Simulation summary

r2SCAN+rVV10 predicts that the reaction O-AlMe2* + MeOH → O-AlMe(OMe)* + CH4 (co-reactant's ligand exchange; following O-H* + AlMe3 → O-AlMe2* + CH4; the grafted Al is bonded to one O and one OH of the surface) on α-cristobalite SiO2(101) surface with 4.9 single silanol groups/nm² (cell area 1.63 nm²) has a transition-state ν_imag (lower bound) of 1140 1/cm.

rev-vdW-DF2 gives the band of the antisymmetric Hf-O stretch of O bonded to two Hf (one mode per cell) at the reacting site before the step (O)2HfCl2* + H2O → (O)2HfCl(OH)* + HCl (earlier: HfCl4 binds at O-H and loses Cl as HCl, then the grafted group loses Cl as HCl to another O-H) on OH-covered monoclinic HfO2(-111) (2.3 terminal OH nm⁻², 2.3 bridging OH nm⁻²) (1.3 nm² surface cell) (remark: not checked against measurements) an IR intensity per cell with the field normal to the surface of 140 km/mol.

PBEsol ΔSCF on r2SCAN+rVV10 geometries gives an Al atom (in C2H6AlO; bonded to O and C, and to 2 O of the surface) of the adsorbed product of the step O-AlMe2* + H2O2 → O-AlMe(OMe)* + H2O (earlier: AlMe3 monomer binds at O-H and loses Me as CH4) on hydroxyl-terminated α-Al2O3(0001) at a bridging OH coverage of 15.3 nm⁻² (adsorbed at a surface density of 0.73 × 10¹⁴ per cm²) (remark: its lab check passed, but had no case like this; its calibration, in a metal, may not carry over; the product may have lower forms) an Al 2p3/2 binding energy (referenced to the vacuum level of the adsorbate-free surface, calibrated to one measured line) of 77.37 eV.

DFT (PBEsol) gives 3-atom nickel cluster on the (111) surface of silicon, each top Si atom capped by one H (best structure found, including reacted configurations) (remark: the same calculation in r2SCAN+rVV10 missed its lab check; an atom lies within the surface; it reacts with the surface, and a lower structure may well be missing) an E_form per atom (vs. bulk metal) of 0.37 eV.

DFT (r2SCAN) predicts that a near-interface O vacancy in a-SiO2/β-Ga2O3(-201) (5.1 Å into the amorphous SiO2 from interface 1, total charge 0, reaction: Si-Si + H2 → Si-H + H-Si) (remark: one path at one site in one model; the reactants have a lower arrangement; only H's modes are counted; not checked against measurements) has a forward-barrier shift from zero-point motion with hydrogen of -0.008 eV, a ZPE correction to the forward barrier (D) of -0.005 eV, a ΔZPE of the reverse barrier with hydrogen of -0.108 eV, a ZPVE correction to the reverse reaction barrier with D of -0.077 eV, a zero-point vibrational energy (ZPVE) correction to the energy of reaction, with H of 0.101 eV and a ΔZPE of reaction for D of 0.071 eV.

PBEsol on HSE06 geometries predicts that a chromium dopant on a zirconium site (CrZr) in monoclinic zirconium oxide [P21/c] (charge -1, spin 3/2, about C1 symmetry, nucleus: Cr with 6 O at 1.93 to 2.23 Å, part of the defect and with the most spin) (remark: not checked against measurements) has a ⁵³Cr quadrupole coupling constant of 6.15 MHz.

optB88-vdW//rev-vdW-DF2 gives the reaction Mo(CH2CHCH2)Cp(CO)2* → Mo(CH2CHCH2)(CO)2* + (Cp)* on Mo(321) precovered with 1.8 CH2CHCH2 per nm² (supercell area of 1.67 nm²) (remark: the same calculation in rev-vdW-DF2 missed its lab check on clean surfaces' barriers; the layer rearranges into a higher form than its reference, and a lower one may exist; the search may have missed a lower arrangement of the layer) an Ea,app (from the gas-phase reactant) of -4.07 eV and a transition-state energy relative to that on the clean surface, both referenced to the gas phase of 0.59 eV.

PBEsol on r2SCAN geometries predicts that vacancy-assisted tin migration in titanium monocarbide [Fm-3m] (occupying the C lattice site, associated with a missing C atom) (remark: not checked against measurements) has an impurity–vacancy binding energy (positive if attractive) of 0.09 eV.